Within LDA, WNb2CrN4 in P-3m1, #164 (remark: not the ground state) is found to have a total magnetic moment per atom of 0.00 μ_B/atom.

Fe2BSb in P21, #4 was studied in r²SCAN, where its total magnetic moment per atom equals 1.03 μ_B/atom.

RhCo2 in P-3m1, #164 was studied in LDA, where its total magnetic moment per atom equals 1.13 μ_B/atom.

Within PBE+U, Sr2GdAu5S6 in C2/m, #12 is found to have a total magnetic moment per atom of 0.50 μ_B/atom.

Within PBE, Ru4Co in R-3m, #166 ((0001) plane strained biaxially by +1.2%) is found to have a total magnetic moment per atom of 0.32 μ_B/atom.

Within HSE06, GdO in R3m, #160 is found to have a total magnetic moment per atom of 0.00 μ_B/atom.

Within r²SCAN, Cr3Fe3Ga2C2 in P-4m2, #115 is found to have a total magnetic moment per atom of 1.14 μ_B/atom.

Within PBE, B2 MnNi ((110) plane strained biaxially by -1.2%) (remark: not the ground state) is found to have a total magnetic moment per atom of 0.00 μ_B/atom.